TiI4 adsorbed on Al-terminated γ-TiAl(110) precovered with 17.5 Al per nm², periodic surface cell of 1.37 square nanometres by RPBE//rev-vdW-DF2 (remark: the same calculation in rev-vdW-DF2 missed its lab check on clean surfaces; an adsorbed state may be short-lived; it may split as it lands; may include the slab's own magnetism; it binds differently on the clean surface) => ΔE_ads relative to the clean surface (positive = weaker adsorption) -0.41 eV
RhCl(CO)2 adsorbed on the Si-terminated (011) surface of MnP-type RhSi (axes b < a < c) with 7.6 I per nm² adsorbed beforehand, periodic surface cell of 1.58 square nanometres by r²SCAN+rVV10//rev-vdW-DF2 (remark: the same calculation in rev-vdW-DF2 missed its lab check on clean surfaces; it may split as it lands; it binds differently on the clean surface) => ΔE_ads relative to the clean surface (positive = weaker adsorption) 2.41 eV
CH2CH2I adsorbed on Mo(110) already carrying 10.7 O adatoms per square nanometre, periodic surface cell of 1.12 square nanometres by rev-vdW-DF2 (remark: this method missed its lab check on clean surfaces; the layer rearranges into a higher form than its reference, and a lower one may exist; an adsorbed state may be short-lived; the layer has a lower arrangement that the search missed) => ΔE_ads relative to the clean surface (positive = weaker adsorption) -0.02 eV
SiH3SiH2 adsorbed on Ru(0001) precovered with 11.8 F per nm², 1.02 nm² cell by optB88-vdW//rev-vdW-DF2 (remark: the same calculation in rev-vdW-DF2 missed its lab check on clean surfaces; an adsorbed state may be short-lived; an adsorbate has partly split) => ΔE_ads relative to the clean surface (positive = weaker adsorption) 2.90 eV
AlH(CH3) adsorbed on Al/Ni-terminated NiAl(110) precovered with 2.4 (Cp) per nm², 1.64 nm² cell by RPBE//rev-vdW-DF2 (remark: the same calculation in rev-vdW-DF2 missed its lab check on clean surfaces; the search may have missed a lower arrangement of the layer; the clean surface's cell may differ in width) => ΔE_ads relative to the clean surface (positive = weaker adsorption) 0.25 eV
CH3CHOH adsorbed on Rh(111) already carrying 9.9 F adatoms per square nanometre, periodic surface cell of 1.01 square nanometres by optB88-vdW//rev-vdW-DF2 (remark: the same calculation in rev-vdW-DF2 missed its lab check on clean surfaces; includes a transfer of charge that depends on the cell, and is probably overstated; it binds differently on the clean surface) => ΔE_ads relative to the clean surface (positive = weaker adsorption) -1.35 eV
O2 on Cp-precovered Ir(111) (1.2 Cp/nm²), periodic surface cell of 1.61 square nanometres by rev-vdW-DF2 (remark: this method missed its lab check on clean surfaces; the clean surface's cell may differ in width) => ΔE_ads relative to the clean surface (positive = weaker adsorption) -0.02 eV
WOCl4 adsorbed on (112)-oriented, Si-terminated tetragonal WSi2 after prior adsorption of 6.4 Cl atoms/nm², periodic surface cell of 1.24 square nanometres by optB88-vdW//rev-vdW-DF2 (remark: the same calculation in rev-vdW-DF2 missed its lab check on clean surfaces; the surface itself rearranges; an adsorbed state may be short-lived; the layer has a lower arrangement that the search missed; may include a further rebuilding of the surface; the clean surface was searched harder than the layer; it binds differently on the clean surface) => ΔE_ads relative to the clean surface (positive = weaker adsorption) 1.71 eV
MoO2Cl2 adsorbate on Si-terminated Mo3Si(110) bearing 14.8 H atoms nm⁻², periodic surface cell of 1.35 square nanometres by rev-vdW-DF2 (remark: this method missed its lab check on clean surfaces; the layer rearranges into a higher form than its reference, and a lower one may exist; an adsorbed state may be short-lived; it may split as it lands) => ΔE_ads relative to the clean surface (positive = weaker adsorption) 0.60 eV
SiHCl3 adsorbed on a PtSi(011) slab (axes b < a < c), Si-terminated and precovered with 17.7 Pt per nm², periodic surface cell of 1.58 square nanometres by rev-vdW-DF2 (remark: this method missed its lab check on clean surfaces; an adsorbed state may be short-lived; it may split as it lands; it binds differently on the clean surface) => ΔE_ads relative to the clean surface (positive = weaker adsorption) -0.27 eV
NbI5 adsorbed on Si-terminated NbSi2(10-12) precovered with 9.8 H per nm², 1.53 nm² cell by rev-vdW-DF2 (remark: this method missed its lab check on clean surfaces; the surface itself rearranges; the layer rearranges into a higher form than its reference, and a lower one may exist; an adsorbed state may be short-lived; it may split as it lands) => ΔE_ads relative to the clean surface (positive = weaker adsorption) 1.17 eV
N(CH3)2-precovered (3.6 nm⁻²), Al-terminated Al3Ti(110) with adsorbed AlH(CH3)2, periodic surface cell of 1.4 square nanometres by rev-vdW-DF2 (remark: this method missed its lab check on clean surfaces; the layer rearranges into a higher form than its reference, and a lower one may exist; an adsorbed state may be short-lived; it may split as it lands; it binds differently on the clean surface) => ΔE_ads relative to the clean surface (positive = weaker adsorption) 0.33 eV